First-principles data

| crystal | symmetry | functional | result |
|---|---|---|---|
| ScAsTe | P4/nmm | r²SCAN | mean Bader basin volume (Sc) 11.4 Å³; mean Bader basin volume (As) 22.6 Å³; mean Bader basin volume (Te) 33.1 Å³ |
| Hf2Ru3Ti | P4/mmm | r²SCAN | mean Bader basin volume (Hf) 12.6 Å³; mean Bader basin volume (Ti) 9.5 Å³; mean Bader basin volume (Ru) 20.5 Å³ |
| thallium calcium bromide (TlCaBr3) | Cmcm | r2SCAN+rVV10 | mean Bader basin volume (Tl) 30.8 Å³; mean Bader basin volume (Ca) 13.6 Å³; mean Bader basin volume (Br) 38.1 Å³ |
| Zr4Ni3As8 | P-4m2 | r²SCAN | mean Bader basin volume (Zr) 13.8 Å³; mean Bader basin volume (Ni) 12.1 Å³; mean Bader basin volume (As) 20.5 Å³ |
| Ag5PtY6 | Cmmm | r²SCAN | mean Bader basin volume (Y) 16.7 Å³; mean Bader basin volume (Pt) 33.3 Å³; mean Bader basin volume (Ag) 29.2 Å³ |
| Ba4NP | P2/m | r2SCAN+rVV10 | mean Bader basin volume (Ba) 44.5 Å³; mean Bader basin volume (P) 41.5 Å³; mean Bader basin volume (N) 22.4 Å³ |
| CuSr2Zn5 | Cmcm | r²SCAN | mean Bader basin volume (Sr) 19.5 Å³; mean Bader basin volume (Cu) 25.8 Å³; mean Bader basin volume (Zn) 20.8 Å³ |
| Cr4ScW | F-43m | r²SCAN | mean Bader basin volume (Sc) 9.6 Å³; mean Bader basin volume (W) 20.1 Å³; mean Bader basin volume (Cr) 13.0 Å³ |
| Br4ErGdH2 | P-6m2 | r2SCAN+rVV10 | mean Bader basin volume (Gd) 15.6 Å³; mean Bader basin volume (Er) 14.2 Å³; mean Bader basin volume (H) 7.3 Å³; mean Bader basin volume (Br) 32.8 Å³ |
| Cl3EuIn | Cmcm | r2SCAN+rVV10 | mean Bader basin volume (Eu) 20.1 Å³; mean Bader basin volume (In) 29.6 Å³; mean Bader basin volume (Cl) 32.6 Å³ |
| CaCoO3 | P-1 | r2SCAN+U | mean Bader basin volume (Ca) 12.0 Å³; mean Bader basin volume (Co) 6.6 Å³; mean Bader basin volume (O) 12.7 Å³ |
| O2S2SrYbZn2 | P3m1 | r²SCAN | mean Bader basin volume (Sr) 17.7 Å³; mean Bader basin volume (Yb) 15.9 Å³; mean Bader basin volume (Zn) 12.7 Å³; mean Bader basin volume (O) 16.4 Å³; mean Bader basin volume (S) 26.6 Å³ |
| Pt4Sc3Ti | I4/mmm | r²SCAN | mean Bader basin volume (Sc) 10.0 Å³; mean Bader basin volume (Ti) 9.8 Å³; mean Bader basin volume (Pt) 24.6 Å³ |
| Ga3Pd2PtZr3 | P-6 | r²SCAN | mean Bader basin volume (Zr) 13.9 Å³; mean Bader basin volume (Pd) 20.9 Å³; mean Bader basin volume (Pt) 24.2 Å³; mean Bader basin volume (Ga) 16.4 Å³ |
| YAg3 | Pmmn | r²SCAN | mean Bader basin volume (Y) 15.3 Å³; mean Bader basin volume (Ag) 21.7 Å³ |
| Al3Mg2Zn2 | C2/m | r²SCAN | mean Bader basin volume (Mg) 6.8 Å³; mean Bader basin volume (Zn) 27.0 Å³; mean Bader basin volume (Al) 18.7 Å³ |